{"formula": "ScPt2Cd", "sg": "I-4m2", "xc": "PBEsol", "intrinsic resistivity at 300 K [μΩ·cm]": 9.4}
{"formula": "Ta4AlSi", "sg": "#97", "xc": "PBEsol", "intrinsic resistivity at 300 K [μΩ·cm]": 40.2}
{"formula": "BaRh6Si4", "sg": "P-6m2", "xc": "r2SCAN", "intrinsic resistivity at 300 K [μΩ·cm]": 28.6}
{"formula": "CaOs2As2", "sg": "#139", "xc": "r2SCAN", "intrinsic resistivity at 300 K [μΩ·cm]": 40.3}
{"formula": "MoNb2Al9", "sg": "#69", "xc": "r2SCAN", "intrinsic resistivity at 300 K [μΩ·cm]": 75.7}
{"formula": "CaAgGeSi2", "sg": "I4mm", "xc": "PBEsol", "remark": "doubtful", "intrinsic resistivity at 300 K [μΩ·cm]": 34.9}
{"formula": "Mo2BGa", "sg": "P63/mmc", "xc": "r2SCAN", "intrinsic resistivity at 300 K [μΩ·cm]": 20.5}
{"formula": "CaSc2AlO", "sg": "#123", "xc": "r2SCAN", "intrinsic resistivity at 300 K [μΩ·cm]": 32.4}
{"formula": "W3Mo", "sg": "#225", "xc": "PBEsol", "intrinsic resistivity at 300 K [μΩ·cm]": 5.8}
{"formula": "Zr4MoAl3", "sg": "I4/mmm", "xc": "PBEsol", "remark": "doubtful: it relaxed to a cell whose proportions differ from the given one's by over 8%", "intrinsic resistivity at 300 K [μΩ·cm]": 49.4}
{"formula": "TaCuAl", "sg": "#107", "xc": "PBEsol", "intrinsic resistivity at 300 K [μΩ·cm]": 17.4}
{"formula": "Sc2AsSe", "sg": "R-3m", "xc": "r2SCAN", "intrinsic resistivity at 300 K [μΩ·cm]": 19.2}
{"formula": "RuIr3", "sg": "#47", "xc": "r2SCAN", "intrinsic resistivity at 300 K [μΩ·cm]": 6.3}
{"formula": "Y2PdSi", "sg": "#38", "xc": "PBEsol", "intrinsic resistivity at 300 K [μΩ·cm]": 53.1}
{"formula": "TiGa2Al", "sg": "I-4m2", "xc": "PBEsol", "intrinsic resistivity at 300 K [μΩ·cm]": 11.0}
{"formula": "Nb3Mo", "sg": "Fm-3m", "xc": "r2SCAN", "intrinsic resistivity at 300 K [μΩ·cm]": 11.5}
{"formula": "BaMgPt2In", "sg": "#119", "xc": "PBEsol", "intrinsic resistivity at 300 K [μΩ·cm]": 16.3}
{"formula": "Nb2CuCS2", "sg": "#156", "xc": "PBEsol", "intrinsic resistivity at 300 K [μΩ·cm]": 49.8}
{"formula": "Sr2AgCu", "sg": "#160", "xc": "r2SCAN", "intrinsic resistivity at 300 K [μΩ·cm]": 11.6}
{"formula": "HfNi6Al", "sg": "#187", "xc": "r2SCAN", "intrinsic resistivity at 300 K [μΩ·cm]": 31.5}
{"formula": "Ti3VC3N", "sg": "#38", "xc": "r2SCAN", "intrinsic resistivity at 300 K [μΩ·cm]": 25.9}
{"formula": "LaZrPd2Sb2", "sg": "#164", "xc": "r2SCAN", "intrinsic resistivity at 300 K [μΩ·cm]": 161.4}
{"formula": "Mo2NiSi2", "sg": "#127", "xc": "r2SCAN", "remark": "doubtful", "intrinsic resistivity at 300 K [μΩ·cm]": 93.1}
{"formula": "HfVW", "sg": "#129", "xc": "r2SCAN", "intrinsic resistivity at 300 K [μΩ·cm]": 44.2}
{"formula": "Sc4HfCd", "sg": "#123", "xc": "PBEsol", "intrinsic resistivity at 300 K [μΩ·cm]": 75.5}
{"formula": "Mg3Ir2RhGa3", "sg": "#189", "xc": "r2SCAN", "intrinsic resistivity at 300 K [μΩ·cm]": 13.7}
{"formula": "CuGaAl", "sg": "#129", "xc": "r2SCAN", "intrinsic resistivity at 300 K [μΩ·cm]": 6.0}
{"formula": "LaGaZn", "sg": "#12", "case": "fixed LaGaAl cell", "xc": "r2SCAN", "intrinsic resistivity at 300 K [μΩ·cm]": 73.7}
{"formula": "Ag2CuAl", "sg": "#99", "xc": "r2SCAN", "intrinsic resistivity at 300 K [μΩ·cm]": 5.7}
{"formula": "Cu3Ag3Al2", "sg": "#189", "case": "fixed Au3Ag3Al2 cell", "xc": "r2SCAN", "intrinsic resistivity at 300 K [μΩ·cm]": 15.8}
{"formula": "MgZr2Au", "sg": "#99", "xc": "r2SCAN", "intrinsic resistivity at 300 K [μΩ·cm]": 22.1}
{"formula": "AgLaPtAu", "sg": "#160", "xc": "r2SCAN", "intrinsic resistivity at 300 K [μΩ·cm]": 21.0}